Calculated properties

DFT (LDA) gives MgCeRu2P2 (space group P-3m1) a formation energy of -0.78 eV/atom.